Computed values

With DFT (LDA), we obtain for polar orthorhombic (Pca21) HfO2 with Y on 6.25% of the cation sites and Nb on 6.25% of the cation sites ((001) film at +2% biaxial strain, one quasi-random Hf28Y2Nb2O64 cell, uniform polarization reversal with oxygen crossing the cation planes, through Pbcm) (remark: not checked against measurements) a barrier height for polarization switching of 152.2 meV per formula unit, a reaction energy of polarization switching, E_final − E_initial, without dopant rearrangement of 0.8 meV per formula unit and a c-axis spontaneous polarization, half the polarization change on switching of 68.8 μC/cm2.
Calculations on wurtzite ZnO with Li on 16.7% of the cation sites and Sc on 16.7% of the cation sites (stress-free, one quasi-random Zn32Li8Sc8O48 cell, uniform polarization reversal through the layered hexagonal structure) with r²SCAN+rVV10 (remark: not checked against measurements) yield a barrier height for polarization switching of 22.1 meV per formula unit, a reaction energy of polarization switching, E_final − E_initial, without dopant rearrangement of 3.9 meV per formula unit and a c-axis spontaneous polarization, half the polarization change on switching of 65.3 μC/cm2.
With HSE06 on r²SCAN+rVV10 geometries, we obtain for Pca2₁ ZrO2 with La on 9.38% and V on 9.38% of the cation sites (σ = 0, one Zr26La3V3O64 SQS supercell, coherent polarization reversal with polar/spacer layer exchange) (remark: not checked against measurements; the polar phase is strongly distorted) a barrier height for polarization switching of 28.6 meV per formula unit.
Calculations on o-ZrO2 (Pca2_1) anion-codoped with N (3.12% of the anion sites) and F (3.12% of the anion sites) (tetragonal-phase-mediated homogeneous ferroelectric switching, Zr32O60N2F2 supercell, zero external stress) with DFT (LDA) (remark: not checked against measurements) yield a barrier height for polarization switching of 40.4 meV per formula unit, a reaction energy of polarization switching, E_final − E_initial, without dopant rearrangement of 4.5 meV per formula unit and a c-axis spontaneous polarization, half the polarization change on switching of 52.9 μC/cm2.
Calculations on polar orthorhombic (Pca21) Hf0.75Zr0.25O2 with Mg on 3.12% of the cation sites and compensating vacancies on 1.56% of the O sites (zero stress, single Hf23Zr8MgO63 SQS, lowest-energy unconstrained switching path found, 32 f.u. reversed) with DFT (LDA) (remark: not checked against measurements) yield a barrier height for polarization switching of 51.8 meV per formula unit.
Calculations on polar orthorhombic (Pca21) ZrO2 with Ho on 6.25% of the cation sites and compensating vacancies on 1.56% of the O sites (σ = 0, Zr30Ho2O63 SQS (one configuration), homogeneous P reversal through Pbcm, O anions traversing the metal planes) with DFT (LDA) (remark: not checked against measurements) yield a barrier height for polarization switching of 133.7 meV per formula unit, a reaction energy of polarization switching, E_final − E_initial, without dopant rearrangement of 2.1 meV per formula unit and a c-axis spontaneous polarization, half the polarization change on switching of 66.7 μC/cm2.
With r²SCAN+rVV10, we obtain for Hf0.5Zr0.5O2:Sn (Pca2₁, Sn on 6.25% of cation sites) ((001)-oriented film at +2% biaxial strain, single Hf15Zr15Sn2O64 special quasirandom structure, lowest unconstrained polarization-switching path found for 32 formula units) (remark: not checked against measurements; the path passes a structure below both polar states; its saddle is one of uniform reversal) a barrier height for polarization switching of 10.8 meV per formula unit.
Calculations on Pca2₁ ZrO2 with Sr on 3.12% and Mo on 3.12% of the cation sites (no applied stress, one quasirandom Zr30SrMoO64 supercell, single-domain homogeneous reversal by way of the T phase (P4_2/nmc)) with DFT (LDA) (remark: not checked against measurements) yield a barrier height for polarization switching of 27.7 meV per formula unit, a reaction energy of polarization switching, E_final − E_initial, without dopant rearrangement of -6.7 meV per formula unit and a c-axis spontaneous polarization, half the polarization change on switching of 55.7 μC/cm2.
With HSE06 on r²SCAN+rVV10 geometries, we obtain for polar orthorhombic (Pca21) HfO2 with Ba on 3.12% of the cation sites and Mo on 3.12% of the cation sites (stress-free, one quasi-random Hf30BaMoO64 cell, uniform polarization reversal through the tetragonal structure) (remark: not checked against measurements) a barrier height for polarization switching of 40.1 meV per formula unit.
Calculations on polar orthorhombic (Pca21) ZrO2 with Er on 6.25% of the cation sites and compensating vacancies on 1.56% of the O sites (biaxially strained (-2%) (001) film, single Zr30Er2O63 SQS, coherent polarization reversal through the tetragonal structure) with HSE06 on r²SCAN+rVV10 geometries (remark: not checked against measurements) yield a barrier height for polarization switching of 30.1 meV per formula unit.
Calculations on Y-substituted wurtzite AlN (33.3% cation-site substitution) ((0001)-oriented film at 0% biaxial strain, single Al32Y16N48 special quasirandom structure, lowest unconstrained polarization-switching path found for 48 formula units) with DFT (r2SCAN) (remark: not checked against measurements) yield a barrier height for polarization switching of 23.8 meV per formula unit.
With HSE06 on r²SCAN+rVV10 geometries, we obtain for Pca2₁ HfO2 with Ca on 6.25% and Ta on 12.5% of the cation sites (zero stress, single Hf26Ta4Ca2O64 SQS, lowest-energy unconstrained switching path found, 32 f.u. reversed) (remark: not checked against measurements) a barrier height for polarization switching of 39.7 meV per formula unit.